Simulation summary

With rev-vdW-DF2, we obtain for the band of the symmetric N-C stretch of CH3 bonded to N (4 modes per cell) at the reacting site after the step Hf(NMe2)4 → Hf(NMe2)3* + NMe2* on Ru(0001) covered by a quarter monolayer of hcp-hollow O in a (2×2) structure (lateral cell size 1.0 nm²) (remark: such values missed their lab check in r2SCAN+rVV10; the product may have lower forms) an intensity-weighted harmonic frequency ΣI_iω_i/ΣI_i of 948 1/cm.
With rev-vdW-DF2, we obtain for the band of the O-H stretch of weakly hydrogen-bonded OH bonded to Si (the lower in wavenumber of 2 such; one mode per cell) at the reacting site after the step O-SiMe3* + ZnEt2 → O-ZnEt* + SiMe3Et (earlier: SiMe3(NMe2) binds at O-H and loses NMe2 as HNMe2) on low-cristobalite SiO2(101) (single-silanol coverage: 4.9 nm⁻²) (lateral cell size 1.6 nm²) (remark: such values missed their lab check in r2SCAN+rVV10; the product may have lower forms) a ν̃_harm of 3534 1/cm.
With rev-vdW-DF2, we obtain for the band of the symmetric C-H stretch of CH3 bonded to C (the lower in wavenumber of 2 such; one mode per cell) at the reacting site after the step ZnEt2 → ZnEt* + Et* on pristine Ir(111) (lateral cell size 1.0 nm²) (remark: such values missed their lab check in r2SCAN+rVV10; the product may have lower forms) a ν̃_harm of 2866 1/cm.
Calculations on the N_O–N_O complex in hexagonal La2O3 (charge +3, at a 4-fold site of O, C2h symmetry, local vibrational mode: the only one, mainly a stretch of N-N) with r2SCAN meta-GGA (remark: its lab check passed, but had no case like this) yield a ν_harm of 1884 1/cm and a harmonic frequency with ¹⁵N substituted for ¹⁴N at both N atoms of the defect of 1821 1/cm.
With r2SCAN+rVV10, we obtain for a gain peak (mostly the symmetric C-H stretch of CH2 bonded to C and Si) in the infrared difference spectrum (after less before, reacting groups only, field normal to the surface, 20 cm-1 line width) of the step O-H* + Si(nPr)Cl3 → O-Si(nPr)Cl2* + HCl on hydroxylated α-Al2O3(0001) surface with 15.3 bridging OH groups per nm² (lateral cell size 1.4 nm²) (remark: such values missed their lab check in r2SCAN+rVV10; the product may have lower forms) a ν̃_harm of 3015 1/cm.
Calculations on the band of the O-H stretch of hydrogen-bonded OH bonded to Si (one mode per cell) at the reacting site after the step O-H* + SiMe3(NMe2) → O-SiMe3* + HNMe2 on β-Si3N4(0001) (OH: 6.0 nm⁻², NH: 6.0 nm⁻²) (lateral cell size 1.5 nm²) with rev-vdW-DF2 (remark: such values missed their lab check in r2SCAN+rVV10; the product may have lower forms) yield a ν̃_harm of 3345 1/cm.
With r2SCAN+rVV10, we obtain for the band of the bend of CH bonded to two C and Hf (mixed with the bend of OH bonded to two Hf; the 6th highest in wavenumber of 6 such; 7 modes per cell) at the reacting site after the step O-H* + HfCp2Cl2 → O-Hf(C5H5)2Cl* + HCl on hydroxylated monoclinic HfO2(-111), with 2.3 terminal OH and 2.3 bridging OH per nm² (1.3 nm² cell) (remark: such values missed their lab check in r2SCAN+rVV10; the product may have lower forms) an intensity-weighted harmonic frequency ΣI_iω_i/ΣI_i of 822 1/cm and an ω_harm (D in place of H) of 628 1/cm.
Calculations on a gain peak (mostly the symmetric C-H stretch of CH3 bonded to O) in the infrared difference spectrum (after less before, reacting groups only, field normal to the surface, 20 cm-1 line width) of the step Si-H* + Hf(OMe)4 → Si-Hf(OMe)3* + MeOH on Si(100)-(2×1):H with one H bonded to each Si of every dimer (lateral cell size 1.2 nm²) with r2SCAN+rVV10 (remark: the product may have lower forms) yield a ν̃_harm of 2984 1/cm.
Calculations on the band of the Ga-O stretch of OH bonded to Ga and W (mixed with the antisymmetric W-F stretch of F bonded to W; Ga-F stretch of F bonded to Ga and W; one mode per cell) at the reacting site before the step O-H* + O-WF5* → (O)2WF4* + HF (earlier: WF6 binds at O-H and loses F as HF) on amorphous InGaZnO4 with 6.9 OH per nm² (1.2 nm² cell) with DFT (PBEsol) (remark: such values missed their lab check in r2SCAN+rVV10; one small patch, and a learned potential made the glass) yield a ν̃_harm of 566 1/cm.
With r2SCAN meta-GGA, we obtain for the V_O–H_i complex in cubic Sc2O3 (space group Ia-3, No. 206) (charge -1, C1 symmetry, local vibrational mode: the 3rd highest of 3) a ν_harm of 762 1/cm and a harmonic wavenumber for a supercell of 80 lattice sites with single-k-point sampling of 743 1/cm.
With HSE06 hybrid DFT, we obtain for N on S's site next to Ta on Mo's site in 2H-MoS2 (space group P63/mmc) (2H polytype, at the measured lattice, charge -1, Cs symmetry, local vibrational mode: the 2nd highest of 3) a ν_harm of 598 1/cm.